[DD-RSH-CAM] 2H-molybdenum disulfide (P63/mmc), Mo-site Sc (ScMo): nearest-neighbour Sc–S distance, charge state 0 = 2.47 Å, off-centre displacement of the Sc atom at charge 0 = 0.01 Å
[DD-RSH-CAM] CdI2-type hafnium disulfide, Hf-site Sc (ScHf): nearest-neighbour Sc–S distance, charge state -1 = 2.56 Å, off-centre displacement of the Sc atom at charge -1 = 0.00 Å